DFT results

| compound | space group | system | theory | theoretical band gap Eg [eV] |
|---|---|---|---|---|
| As1 At3 P2 Sr6 | C2/c | - | HSEsol | 2.19 |
| Ba1 Lu1 O8 P2 | P-3m1 | pressurized to 2 GPa | HSE06 | 0.00 |